| compound | case | theory | remark | average H–O ICOHP of added H bonded to 1 O [eV] | mean ICOBI per H–O bond, added H with 1 O neighbors |
|---|---|---|---|---|---|
| initially bare rutile TiO2(110), after adsorbing 1.7 HCl per nm² | 1.15 nm² cell | r2SCAN+rVV10 | from a provisional projection; sensitive to the slab's thickness | -9.24 | 0.75 |
| initially bare monoclinic HfO2(-111), after adsorbing 0.8 HBr per nm² | 1.31 nm² cell | r2SCAN+rVV10 | from a provisional projection | -9.16 | 0.77 |
| initially uncovered monoclinic-phase ZrO2 (-111) facet following adsorption of 1.5 HBr per square nanometre | A = 1.33 nm² per surface cell | r2SCAN+rVV10 | from a provisional projection | -9.22 | 0.78 |
| siloxane-bridged α-quartz SiO2(0001) with 4.9 HCl/nm² adsorbed on the bare surface | A = 1.44 nm² per surface cell | r2SCAN+rVV10 | a rebuilt layer, which a real surface needn't reach; from a provisional projection | -9.11 | 0.75 |
| originally adsorbate-free amorphous Al2O3 following an uptake of 7.2 HF per nm² | A = 1.11 nm² per surface cell | r2SCAN+rVV10 | a rebuilt layer, which a real surface needn't reach; from a provisional projection; one patch of a glass that a learned potential made | -9.24 | 0.76 |
| initially bare bixbyite In2O3(111), after adsorbing 10.1 H per nm² | 1.78 nm² cell | r2SCAN+rVV10 | a rebuilt layer, which a real surface needn't reach; electrons probably enter the slab's conduction band, so it's sensitive to the cell and method; from a provisional projection | -9.25 | 0.80 |